Simulation summary

Compound; Symmetry; System; Method; Theoretical density [g/cc]; Average distance from each atom to its closest neighbor [Å]; Length of lattice vector a [Å]; Lattice constant b [Å]; c-axis lattice parameter [Å]; Mean bond length at the K site for 8-fold coordination [Å]
RbKCu2C4; Pmmm; 2/2 SL; HSE06 hybrid DFT; 2.504; 1.896; 4.934; 4.935; 16.33; 3.197